DFT results

compound  functional  remark  Em of the substitutional Sn–Ru vacancy pair along [1-100] [eV]  Em of the substitutional Sn–Ru vacancy pair along [11-2-3] [eV]
Sn transport along the (11-22)/[1-100] symmetric tilt grain boundary in hexagonal close-packed Ru  DFT (PBEsol)  the same calculation in r2SCAN missed its lab check  2.37  1.91